| crystal | space group | method | remark | magnetic moment [μB/atom] |
|---|---|---|---|---|
| Rb2MnGaO4 | I-4, #82 | DFT-PBE | - | 0.00 |
| Mg2PdO4 | Imma | DFT-PBE | - | 0.00 |
| Bi3Al2Te3I3Br6 | Cm, #8 | r²SCAN+D4 | - | 0.00 |
| NaLiTe | P6_3/mmc, #194 | r²SCAN+rVV10 | - | 0.00 |
| Ba2EuTaO6 | I4/m | DFT (r2SCAN) | the magnetic order is undecided | 0.60 |
| Li7ONTe | Ima2, #46 | DFT (r2SCAN) | - | 0.00 |
| Ba5Re2N8 | P-4, #81 | DFT-PBE | - | 0.00 |
| ErAgGe | P-62m, #189 | DFT-PBE | 4f moments left out | 0.00 |